Task: estimate the r²SCAN + a Boltzmann size-effect model result for fluorite-type CoSi2 (Fm-3m) ((110) top surface, current in that plane and perpendicular to [1-10], single crystal with fully diffuse surfaces) (remark: not checked against measurements; its bulk resistivity comes from a calculation that missed its lab check).
Answer: 295 K resistivity of a square nanowire, 5 nm × 5 nm cross-section 24.6 μΩ cm, 295 K resistivity of a square nanowire, 10 nm × 10 nm cross-section 16.8 μΩ cm and 295 K resistivity of a square nanowire, 20 nm × 20 nm cross-section 12.7 μΩ cm

Task: estimate the r²SCAN + a Boltzmann size-effect model result for cubic YMgCu4 (F-43m) (orientation-averaged, single crystal, diffuse surface scattering (p = 0)) (remark: not checked against measurements; its bulk resistivity comes from a calculation that missed its lab check).
Answer: 295 K resistivity of a square nanowire, 5 nm × 5 nm cross-section 40.1 μΩ cm, 295 K resistivity of a square nanowire, 10 nm × 10 nm cross-section 26.4 μΩ cm, 295 K resistivity of a square nanowire, 20 nm × 20 nm cross-section 19.6 μΩ cm and 295 K resistivity of a square nanowire, 50 nm × 50 nm cross-section 15.6 μΩ cm

Q: What does RPBE + a Boltzmann size-effect model give for cubic Cd3In (Pm-3m) (orientation-averaged, single crystal, diffuse surface scattering (p = 0)) (remark: not checked against measurements; its bulk resistivity comes from a calculation that missed its lab check; the lattice has imaginary phonons at 295 K in one or more functionals)?
A: The 295 K resistivity of a square nanowire, 5 nm × 5 nm cross-section is 32.7 μΩ cm, the 295 K resistivity of a square nanowire, 10 nm × 10 nm cross-section is 23.1 μΩ cm, the 295 K resistivity of a square nanowire, 20 nm × 20 nm cross-section is 18.4 μΩ cm and the 295 K resistivity of a square nanowire, 50 nm × 50 nm cross-section is 15.8 μΩ cm.

Q: What does r²SCAN + a Boltzmann size-effect model give for hexagonal MoIr3 (P63/mmc) ((0001) single crystal, transport along [11-20], fully diffuse surface scattering (p = 0)) (remark: not checked against measurements; its bulk resistivity comes from a calculation that missed its lab check)?
A: The 295 K resistivity of a square nanowire, 5 nm × 5 nm cross-section is 31.3 μΩ cm, the 295 K resistivity of a square nanowire, 10 nm × 10 nm cross-section is 23.1 μΩ cm and the 295 K resistivity of a square nanowire, 20 nm × 20 nm cross-section is 18.9 μΩ cm.

Task: estimate the r²SCAN + a Boltzmann size-effect model result for hexagonal WRh3 (P63/mmc) ((10-11) single crystal, transport along [-12-10], fully diffuse surface scattering (p = 0)) (remark: not checked against measurements; its bulk resistivity comes from a calculation that missed its lab check).
Answer: 295 K resistivity of a square nanowire, 5 nm × 5 nm cross-section 46.8 μΩ cm, 295 K resistivity of a square nanowire, 10 nm × 10 nm cross-section 35.0 μΩ cm and 295 K resistivity of a square nanowire, 20 nm × 20 nm cross-section 28.9 μΩ cm

Task: estimate the r²SCAN + a Boltzmann size-effect model result for CrB-type scandium monosilicide ((110) surface orientation, in-plane transport direction orthogonal to [001], no grain boundaries, purely diffuse surface scattering) (remark: not checked against measurements; its bulk resistivity comes from a calculation that missed its lab check).
Answer: 295 K resistivity of a square nanowire, 5 nm × 5 nm cross-section 118 μΩ cm, 295 K resistivity of a square nanowire, 10 nm × 10 nm cross-section 73.4 μΩ cm and 295 K resistivity of a square nanowire, 20 nm × 20 nm cross-section 51.5 μΩ cm

Task: estimate the r²SCAN + a Boltzmann size-effect model result for Cr3Si-type Mo3Al (orientation-averaged, single crystal, diffuse surface scattering (p = 0)) (remark: not checked against measurements; its bulk resistivity comes from a calculation that missed its lab check).
Answer: 295 K resistivity of a square nanowire, 5 nm × 5 nm cross-section 49.0 μΩ cm, 295 K resistivity of a square nanowire, 10 nm × 10 nm cross-section 34.7 μΩ cm, 295 K resistivity of a square nanowire, 20 nm × 20 nm cross-section 27.6 μΩ cm and 295 K resistivity of a square nanowire, 50 nm × 50 nm cross-section 23.6 μΩ cm

Task: estimate the r²SCAN + a Boltzmann size-effect model result for tetragonal Pd5AgP (P4/mmm) ((100) surface orientation, in-plane transport direction orthogonal to [010], no grain boundaries, purely diffuse surface scattering) (remark: not checked against measurements; its bulk resistivity comes from a calculation that missed its lab check).
Answer: 295 K resistivity of a square nanowire, 5 nm × 5 nm cross-section 37.3 μΩ cm, 295 K resistivity of a square nanowire, 10 nm × 10 nm cross-section 24.2 μΩ cm and 295 K resistivity of a square nanowire, 20 nm × 20 nm cross-section 17.3 μΩ cm